Within sX-LDA, tetragonal CuMgBa (P4/nmm) (on the lattice of BaMgAu) is found to have a calculated band gap of 0.00 eV. Within hybrid DFT (HSE06), Rh3Te2 (R32) is found to have a calculated band gap of 0.00 eV.